{"formula": "SnS₂", "sg": "Fd-3m", "case": "under +5.4% shear between [001] and [110]", "xc": "HSE06", "theoretical energy gap [eV]": 1.87, "lab value": "unstrained SnS2 (berndtite, P-3m1): band gap = 2.1 eV"}